DFT results

The (110) surface of Tl2Se5 (space group C2/m) (12.3 Å film) was studied in r2SCAN meta-GGA (remark: doubtful: this method may have relaxed the cell to another structure than the given one), where its electron affinity χ equals 3.63 eV.

Within HISS, IrPd3As8 (space group R-3) is found to have a N(E) within ~0.4 eV of EF of 0.262 states/eV per atom.

An Al-for-Sn substitution (site 2 of 2) in ScRu4Sn3 (space group I4/mmm) (1 in 12) was studied in HSE06 hybrid DFT, where its N(E) within ~0.4 eV of EF equals 0.203 states/eV per atom.

Within r2SCAN meta-GGA, a Cu-for-Co substitution in MnCo2Sn (space group Fm-3m) (1 in 16) is found to have a cell length a of 5.974 Å, an avg. dopant–NN distance (8 neighbors) of 2.637 Å and a change in average atomic volume of 1.188 %.